formula  symmetry  theory  volume [Å³/atom]
Cd3ZnTeSe3  No. 8  DFT (PBEsol)  27.8
NiAl5  No. 123  r²SCAN+rVV10  14.5
InAl2C  P63/mmc  DFT (PBEsol)  14.7
GeC  No. 136  PET-OMat-S (machine-learned potential)  12.8